First-principles data

crystal; symmetry; system; theory; remark; result
cubic GaP; -; Mo_{Ga}; DD-RSH-CAM; -; "most positive thermodynamically stable charge state 1 e; lowest stable net charge -1 e"
hexagonal MoTe2; -; C_{Te}; r2SCAN+rVV10 with HSE06 band edges; a further charge may be stable; "most positive thermodynamically stable charge state 0.00 e; lowest stable net charge -1 e"
cubic BAs; F-43m; B-site Cu; r2SCAN with HSE06 band edges; "a further charge may be stable; this method missed its lab check"; "most positive thermodynamically stable charge state 0.00 e; lowest stable net charge -2 e"
wurtzite InN; -; C_{i}; DFT-HSE06; "a further charge may be stable; a lower state may be missing; this method missed its lab check"; "most positive thermodynamically stable charge state 4 e; lowest stable net charge 0.00 e"
zincblende InSb; F-43m, #216; Na_{i}; DFT-HSE06; "a lower state may be missing; this method missed its lab check"; "most positive thermodynamically stable charge state 1 e; lowest stable net charge 0.00 e"
zinc-blende GeSi; F-43m; Li on Si's site; r2SCAN with HSE06 band edges; a further charge may be stable; "most positive thermodynamically stable charge state 0.00 e; lowest stable net charge -2 e"
alpha-As2Se3; -; Si_{i}; DD-RSH-CAM; "a further charge may be stable; a lower state may be missing; this method missed its lab check"; "most positive thermodynamically stable charge state 2 e; lowest stable net charge 0.00 e"
Si2ON2; Cmc21, #36; Co_{Si}; DD-RSH-CAM; "a charge may not be stable; the carriers may be the host's own; this method missed its lab check"; "most positive thermodynamically stable charge state 3 e; lowest stable net charge -4 e"
MgO; Fm-3m; interstitial N; r2SCAN with HSE06 band edges; "a lower state may be missing; a further charge may be stable; the carriers may be the host's own; a charge may not be stable"; most positive thermodynamically stable charge state 3 e
cubic InAs; F-43m, #216; Ni_{In}; DD-RSH-CAM; "a further charge may be stable; this method missed its lab check"; "most positive thermodynamically stable charge state 0.00 e; lowest stable net charge -1 e"
B-Nb2O5; -; Cu_{i}; DFT-HSE06; "a lower state may be missing; a charge may not be stable; the carriers may be the host's own; this method missed its lab check"; most positive thermodynamically stable charge state 5 e
rutile SnO2; -; Ca_{Sn}; r2SCAN with HSE06 band edges; -; "most positive thermodynamically stable charge state 0.00 e; lowest stable net charge -2 e"
ceria (CeO2); Fm-3m, #225; Na_{Ce}; DD-RSH-CAM; -; "most positive thermodynamically stable charge state 1 e; lowest stable net charge -3 e"
polar orthorhombic HfO2; Pca21, #29; La_{Hf}; DFT-HSE06; "the carriers may be the host's own; a charge may not be stable; not checked against measurements"; most positive thermodynamically stable charge state 1 e
2H-MoSe2; P63/mmc, #194; Sn_{Mo}; r2SCAN+rVV10 with HSE06 band edges; -; "most positive thermodynamically stable charge state 1 e; lowest stable net charge -2 e"
α-GeSe; Pnma, #62; F_{Se}; DD-RSH-CAM; this method missed its lab check; "most positive thermodynamically stable charge state 1 e; lowest stable net charge -1 e"
ordered PbZr0.5Ti0.5O3; R3m, #160; Cr_{Zr}; DFT-HSE06; "a further charge may be stable; this method missed its lab check"; "most positive thermodynamically stable charge state 2 e; lowest stable net charge -1 e"
tetragonal BaTiO3; -; Cu_{i}; DFT-HSE06; "the perfect host is probably unstable at 0 K; a further charge may be stable; a lower state may be missing; this method missed its lab check"; "most positive thermodynamically stable charge state 3 e; lowest stable net charge 0.00 e"
α-quartz SiO2; P3221; Pd on Si's site; r2SCAN with HSE06 band edges; "a charge may not be stable; the carriers may be the host's own"; most positive thermodynamically stable charge state 2 e
ZnInGaO4; R3m, #160; Mn_{Zn}; DFT-HSE06; this method missed its lab check; "most positive thermodynamically stable charge state 3 e; lowest stable net charge 0.00 e"
FeSi-type RuSi; P213, #198; C_{i}; DFT-HSE06; "a lower state may be missing; a further charge may be stable; a charge may not be stable; this method missed its lab check"; "most positive thermodynamically stable charge state 2 e; lowest stable net charge 0.00 e"
hexagonal La2O3; -; Ni_{i}; r2SCAN with HSE06 band edges; "a lower state may be missing; the carriers may be the host's own; a charge may not be stable; a further charge may be stable"; most positive thermodynamically stable charge state 4 e
rhombohedral GeTe; -; N_{i}; DFT-HSE06; "a lower state may be missing; a further charge may be stable; this method missed its lab check"; most positive thermodynamically stable charge state 0.00 e
ordered In0.125Al0.875N; Cm, #8; Be_{In}, chemically ordered alloy; DFT-HSE06; "a further charge may be stable; not checked against measurements"; "most positive thermodynamically stable charge state 0.00 e; lowest stable net charge -1 e"
α-Al2O3; R-3c, #167; Mn_{i}; DFT-HSE06; "a lower state may be missing; a further charge may be stable; this method missed its lab check"; "most positive thermodynamically stable charge state 4 e; lowest stable net charge -2 e"
cubic Sc2O3; Ia-3; interstitial Al; DFT-HSE06; "a lower state may be missing; this method missed its lab check"; "most positive thermodynamically stable charge state 3 e; lowest stable net charge 0.00 e"
Cd on W's site in free-standing monolayer 2H-WSe2; -; -; dielectric-dependent range-separated hybrid r2SCAN; -; "maximum stable defect charge q_max 1 e; lower end of the range of stable charges -2 e"
wurtzite GaN; P63mc, #186; Bi_{Ga}; r2SCAN with HSE06 band edges; a further charge may be stable; "most positive thermodynamically stable charge state 2 e; lowest stable net charge 0.00 e"
ordered Ge₀.₂₅Si₀.₇₅; P-4m2; Ge-site Gd, an ordered alloy; DD-RSH-CAM; this method missed its lab check; "most positive thermodynamically stable charge state 1 e; lowest stable net charge -1 e"
cubic AlAs; -; Si_{i}; DFT-HSE06; "a lower state may be missing; a charge may not be stable; the guest may have taken a host atom's site; a further charge may be stable; this method missed its lab check"; "most positive thermodynamically stable charge state 4 e; lowest stable net charge -2 e"
ordered Hf0.5Zr0.5O2; Cmmm, #65; Cr_{i}; DD-RSH-CAM; "a lower state may be missing; a further charge may be stable; this method missed its lab check"; "most positive thermodynamically stable charge state 4 e; lowest stable net charge 0.00 e"
rutile (TiO2); -; Pd_{Ti}; DFT-HSE06; a further charge may be stable; most positive thermodynamically stable charge state 0.00 e